Compound, Symmetry, Functional, Remark, Enthalpy of formation [eV/atom]
Sc2RhZn, Fm-3m, DFT (PBEsol), -, -0.66
HfSbTe, Immm, DFT (PBEsol), -, -0.69
Pb4Sn2S2TeSe3, Amm2, LAK, doubtful: it includes the strain energy of another functional's geometry, -0.52
Co3Ag2Al, C2/m, DFT (PBEsol), -, 0.15
La2SnO, P4/nmm, DFT (PBEsol), -, -1.92
TaVSn2Se8, P-1, r²SCAN+D3(BJ)-ATM, doubtful: it includes the strain energy of another functional's geometry, -0.63
Y3AgZn2, P4/mmm, DFT (PBEsol), -, -0.36
CaPtPdGa2, P4/nmm, DFT (r2SCAN), -, -0.89
Ca4PbGeO8, Cmmm, PBEsol+D3(BJ), doubtful: it includes the strain energy of another functional's geometry, -2.38
La3ScH4I8, Imm2, r²SCAN+D3(BJ), -, -1.59
SrAuP, P-6m2, DFT (PBEsol), -, -0.93
PdAu3Cu2Sn8, Pm, PET-MAD-S 1.6 (machine-learned potential), -, -0.11
Li4ZrTiO6, C2, SevenNet-l3i5 (machine-learned potential), -, -2.66
Ag2Sn3Se8, C2/m, DFT (PBEsol), -, -0.19
Cd5HgO6, C2/m, rev-vdW-DF2, -, -1.03
LaYZn2In2, P-3m1, r²SCAN+rVV10+SOC, doubtful: it includes the strain energy of another functional's geometry, -0.58